First-principles data

HgBe₃Br₆ (R-3, no. 148) was studied in HSE06, where its computed minimum direct band gap equals 3.76 eV.
Within r2SCAN+rVV10, BaPbTe₂ (P4₁2₁2, no. 92) is found to have a computed minimum direct band gap of 2.03 eV.
SrZn₂As₂ (P-3m1, no. 164) was studied in HSE06, where its computed minimum direct band gap equals 1.15 eV and its computed energy gap including spin-orbit interaction equals 1.04 eV.
BaCd18Zn17Se36 (Fmm2) was studied in HSEsol, where its computed minimum direct band gap equals 1.78 eV, its density ρ equals 5.54 g/cm³ and its energy above the convex hull of competing phases equals 32 meV per atom.
NaZr₂N₃ (I4/mmm, no. 139) was studied in r²SCAN, where its computed minimum direct band gap equals 1.80 eV.
Within HSE06, ZnAl₂P₂S (P3m1, no. 156) is found to have a computed minimum direct band gap of 3.20 eV.
Within r2SCAN+rVV10, LiInSeS (P-3m1, no. 164) is found to have a computed minimum direct band gap of 1.80 eV.
Within HSE06, MgAl₂ZrN₄ (R-3m, no. 166) is found to have a computed minimum direct band gap of 3.09 eV and a computed energy gap including spin-orbit interaction of 2.71 eV.